At the DFT-PBEsol level, Cu2ZnSnSeSTe2 (space group Cm, no. 8) shows a mixing enthalpy with respect to Fmm2 Cu2ZnSnSe2Te2 and Fmm2 Cu2ZnSnS2Te2 of -1.886 meV atom⁻¹.